Simulation summary

RuCl adsorbed on Al-terminated RuAl(100)
functional: rev-vdW-DF2
d(Ru_ads–Al_surf), shortest: 2.47 Å
shortest Ru-Ru bond length at the adsorbate/surface interface: 3.04 Å
d(Ru–Cl) in the adsorbate: 2.23 Å

SiClI2⁻ formation by electron attachment to gas-phase SiClBrI2 with loss of a neutral bromine atom
functional: ωB97M-V//ωB97X-D3(BJ)
remark: not checked against measurements
thermochemical threshold at 0 K: 0.40 eV

(Zn, Si)-codoped w-Al0.67Sc0.33N with Zn on 4.17% and Si on 4.17% of cation sites, stress-free, one quasi-random Al28Sc16Si2Zn2N48 cell
functional: PBEsol
remark: the same calculation in r2SCAN+rVV10 missed its lab check
electromechanical coupling coefficient k_t²: 22.9 %

non-crystalline In-Zn oxide of metal composition In:Zn = 1:2, Zn atom (neighbours O at 1.88, 1.92 and 1.92 Å; nearest metal Zn at 3.05 Å; 2.42 Å from the defect) at an O vacancy (charge +1; the missing O was bonded to 1 In and 3 Zn; nearest metals In at 2.2 Å, Zn at 2.4 Å, Zn at 2.5 Å, Zn at 2.6 Å and Zn at 3.3 Å)
functional: HSE06 on r²SCAN geometries
remark: not checked against measurements; a learned potential made the glass; the structure isn't a minimum in HSE06; it may ionize in a larger cell; the isotropic part lacks core polarization; this form is never the stable one in HSE06
⁶⁷Zn Fermi contact coupling constant: 15.5 MHz
⁶⁷Zn hyperfine principal value (smallest in magnitude): 12.6 MHz
intermediate-magnitude ⁶⁷Zn A-tensor principal component: 13.4 MHz
largest-magnitude principal value of the ⁶⁷Zn hyperfine tensor: 20.7 MHz

gas-phase reaction ZnMe(NHMe) → ZnMe + NHMe
functional: a collision-limit estimate on ωB97M-V//PBE0-D3(BJ)
remark: not checked against measurements
log10 k_∞ (s⁻¹), upper bound, 200 °C: -17.3
log10 k_∞ (s⁻¹), upper bound, 300 °C: -11.2
log10 k_∞ (s⁻¹), upper bound, 400 °C: -6.9

hexagonal MoP [P-6m2, no. 187], unsupported (0001) film with a thickness of 1.75 nm, made, 11 atomic layers, both faces Mo-terminated, 300 K, current along [11-20]
functional: PBEsol on rescaled r²SCAN geometries
remark: not checked against measurements
ballistic conductance per unit width at E − E_F = -0.2 eV: 15.3 G₀/nm
ballistic conductance per unit width at E − E_F = -0.1 eV: 14.2 G₀/nm
ballistic conductance per unit width at E − E_F = +0.1 eV: 12.8 G₀/nm
ballistic conductance per unit width at E − E_F = +0.2 eV: 13.1 G₀/nm

pseudomorphic Rh/ML-WS2, where ML denotes a single layer of WS2
functional: PBEsol
remark: the same calculation in r2SCAN+rVV10 missed its lab check on wetting
energy per atom to add ML 1, referenced to strain-free bulk metal (negative if wetting): 1.94 eV
energy per atom to add ML 2, referenced to strain-free bulk metal: 1.04 eV
energy per atom to add ML 3, referenced to strain-free bulk metal: 0.55 eV
surface energy change Δγ at 1 ML, with the film metal referenced to its bulk: 3.63 J/m²
adsorption energy per atom of the first monolayer, free-atom reference (positive = exothermic): 4.73 eV

the gas-phase ion-pair formation e⁻ + Si(nPr)Cl2 → SiCl2⁻ + nPr⁺ (rearranged) + e⁻
functional: PBE0-D3(BJ)//ωB97X-D3(BJ)
remark: not checked against measurements
thermochemical threshold at 0 K: 7.93 eV

gas-phase reaction MnCp(CO)2(N2) → MnCp(CO)(N2) + CO
functional: ωB97M-V//PBE0-D3(BJ)
remark: this method missed its lab check; unsure, as CCSD(T) disagrees
DH_298 (bond dissociation enthalpy): 154.4 kJ mol⁻¹
Gibbs free energy change of the reaction at 298 K and 1 bar: 102 kJ mol⁻¹
Gibbs free energy change of the reaction at 500 K and 1 bar: 65 kJ mol⁻¹
Gibbs free energy change of the reaction at 700 K and 1 bar: 30 kJ mol⁻¹

adsorbed layer of C atoms on Ni/Si-terminated NiSi(111), 1.16 nm² cell
functional: rev-vdW-DF2
remark: the surface itself rearranges; at best metastable in rev-vdW-DF2; lies above a mixture of thinner and denser layers in rev-vdW-DF2
surface work function at 12.1 adsorbates/nm²: 4.83 eV
mean Bader partial charge summed over each adsorbate, at 12.1 adsorbates per square nanometer: -2.12 e

amorphous Ga2O3 (a-Ga2O3), O atom (bonded to 4 Ga at 1.91 to 2.04 Å), defect-free, quenched sample 3
functional: HSE06 on r²SCAN geometries
remark: such values missed their lab check; a learned potential made the glass
oxygen-17 quadrupolar coupling C_Q: 2.22 MHz

gas-phase dissociation HfCp2H⁻ → HfCpH + Cp⁻
functional: ωB97M-V//ωB97X-D3(BJ)
remark: not checked against measurements; a ground state's spin is unsure; spin-contaminated; a structure keeps a stray imaginary mode; more diffuse functions might bind the anion more
D(0 K): 3.18 eV

solution-phase reaction HF + GeH(GeH3)(SiH3)2 → GeHF(SiH3)2 + GeH4 (solvent: water), undissociated molecules at 1 mol/L in pure water, no explicit solvent
functional: r²SCAN-D4/SMD//B3LYP-D4
remark: checked against only a few measurements; the continuum hydrates HF too weakly
Gibbs free energy of reaction at 25 °C: -9.9 kJ mol⁻¹

*SiClN(CH3)2 → *SiN(CH3)2 + *Cl on Mo3Si(110) (Si-terminated)
functional: harmonic transition-state theory on optB88-vdW//rev-vdW-DF2
remark: the same calculation in rev-vdW-DF2 missed its lab check on barriers
log10 of the forward rate constant in s⁻¹ at 200 °C: 8.2
log10 of the forward rate constant in s⁻¹ at 300 °C: 9.3
log10 of the forward rate constant in s⁻¹ at 400 °C: 10.0
base-10 logarithm of the per-site reverse rate constant in s⁻¹ at 300 °C and unit coverages: 12.1

C in place of N at the 180° domain wall on (10-10) in wurtzite AlN, the zigzag inversion boundary IDB*, charge -1, one defect per 185 Å² of wall, wall moving held flat
functional: PBEsol on r²SCAN+rVV10 geometries
remark: not checked against measurements; uncorrected for its images' field, which can attract the wall
barrier to the wall stepping through the defect in the more favourable direction: 5.264 eV
energy barrier for the DW to step through the point defect, hard direction of motion: 5.340 eV
E_a for domain-wall motion past the defect (overall, easy direction): 5.624 eV
ΔE_barrier for the DW to pass the defect, overall, harder direction: 5.641 eV

Si3N4, N knock-on, β-Si3N4 structure, on a threefold axis, bonded to 3 Si, 182-atom cell at 0 K, kicked about 3° off the line of one of its bonds, away from that neighbour, 58° from pointing at a bonded neighbour, 92° from the c axis, on a line that passes 1.2 Å from the N atom 2.5 Å ahead, one trajectory after a recoil of 17.2 eV
functional: r²SCAN molecular dynamics
kinetic energy of the primary knock-on atom at 26.35 fs: 0.45 eV
kinetic energy of the primary knock-on atom at 38.96 fs: 0.51 eV
kinetic energy of the primary knock-on atom at 59.05 fs: 0.15 eV
kinetic energy of the primary knock-on atom at 89.37 fs: 0.38 eV
kinetic energy of the primary knock-on atom at 131.22 fs: 0.61 eV
kinetic energy of the primary knock-on atom at 194.38 fs: 0.14 eV

m-ZrO2 (110) slab in vacuum (P21/c, 8 cation layers), with 1 × (O replaced by 2 F) on each face per 39 Å² cell
functional: one-shot HSE06 on r²SCAN+rVV10 orbitals and geometries
remark: not checked against measurements
surface energy per unit area (mean of both faces, relative to the crystal and free HF and H2O at 0 K): 0.26 J/m²
total energy referenced to the monoclinic (P21/c) bulk crystal and isolated HF and H2O at T = 0 K: 77.9 meV per cation
E(products) − E(reactants) per O replaced by 2 F when the clean slab reacts with HF and liberates H2O: -2.679 eV
ionization potential change ΔI compared with the bare slab (bulk valence band top to vacuum level, both faces averaged): 2.24 eV

an adlayer of atomic Cl on Sc/Si-terminated ScSi(010) (axes c < a < b), 1.16 nm² cell
functional: rev-vdW-DF2
remark: the program warned about an electronic state
surface work function at 0.9 adsorbates/nm²: 3.40 eV
mean Bader partial charge summed over each adsorbate, at 0.9 adsorbates per square nanometer: -0.77 e
surface work function at 3.4 adsorbates/nm²: 4.55 eV
mean Bader partial charge summed over each adsorbate, at 3.4 adsorbates per square nanometer: -0.72 e
surface work function at 5.2 adsorbates/nm²: 5.29 eV
mean Bader partial charge summed over each adsorbate, at 5.2 adsorbates per square nanometer: -0.70 e

ZnEt2 adsorbed on bare β-Mo2N(001), coverage 0.69 per nm², reacted: split into Zn (on Mo) and 2 × C2H5 (on Mo), 2 Zn-C bonds opened
functional: rev-vdW-DF2
remark: the same calculation in r2SCAN+rVV10 missed its lab check; the surface is metastable, as it has a lower form; other products may be lower
reactive chemisorption energy, gas-phase reference (negative = exothermic): -2.27 eV

metal-insulator-metal stack (monoclinic HfO2(001), Ti3AlC(001) electrodes), mean line of the regular Al atoms inside the electrode in a stack
functional: PBEsol on r²SCAN geometries
remark: one small model of the interface; the frozen core made Al's shifts 12% off in test molecules
RMS deviation of per-atom initial-state Al 2p shifts from their mean: 0.10 eV

In-doped wurtzite Al0.83Sc0.17N with In on 8.33% of cation sites, stress-free, one quasi-random Al36Sc8In4N48 cell
functional: r²SCAN
remark: the same calculation in r2SCAN+rVV10 missed its lab check
electromechanical coupling coefficient k_t²: 10.1 %

monoclinic HfO2, Sr incorporated on the Hf sublattice next to an interstitial H atom, net spin 1 μB at charge -2 and 0 μB at charge -3
functional: DD-r²SCAN
remark: one charge is never the lowest (negative U); the pair isn't bound at some charges; one vibration describes it poorly; the host also self-traps holes; such values missed their lab check
full width at half maximum of the emission band at 0 K for hole capture at charge -3: 0.51 eV

amorphous phase of In-Ga-Zn-O with 4:1:1 cation stoichiometry, In atom (bonded to 6 O; 3.93 Å from the defect) at interstitial H (charge +1; as a hydroxyl; nearest metals Ga at 2.4 Å, In at 2.7 Å, In at 2.7 Å, Ga at 2.9 Å and Ga at 3.1 Å)
functional: LAK on r²SCAN geometries
remark: such values missed their lab check, which had only other elements; a learned potential made the glass; the sign means little, as η is near 1
C_Q(¹¹⁵In): 145 MHz

HfB2 [P6/mmm], Ru migration by the vacancy mechanism, on Hf's site, paired with a vacancy of Hf, rich limits set by the pure elements or spontaneous vacancies, ignoring other compounds
functional: r²SCAN
remark: this method missed its lab check; may not be converged with the cell's size; a lower path may be missing; diffusion in real samples may be far faster
activation energy of diffusion with equilibrium vacancies, Hf-rich: 9.43 eV
activation energy of diffusion with equilibrium vacancies, B-rich: 6.22 eV